tetragonal LiMg₂AlO₄ (I4/mmm) was studied in r²SCAN, where its total magnetic moment per atom equals 0.0 μB per atom.
monoclinic W₂MoTe₆ (Cm) was studied in r2SCAN+rVV10, where its total magnetic moment per atom equals 0.0 μB per atom.
NaFeF3 (Cmcm) was studied in r2SCAN+U, where its total magnetic moment per atom equals 0.0 μB per atom.
Within r2SCAN+rVV10, rhombohedral CsSnBSe₃ (R3) is found to have a total magnetic moment per atom of 0.0 μB per atom.
Within GGA-PBE, tetragonal W₅FeB₄ (P4/m) is found to have a total magnetic moment per atom of 0.2 μB per atom.
tetragonal Cs₂OsO₂Cl₄ (I4/mmm) was studied in r2SCAN+rVV10, where its total magnetic moment per atom equals 0.0 μB per atom.
monoclinic FeRuO(PO₄) (C2/c) was studied in r2SCAN+U, where its total magnetic moment per atom equals 0.0 μB per atom.
monoclinic Co₉H (C2/m) was studied in r²SCAN, where its total magnetic moment per atom equals 1.6 μB per atom.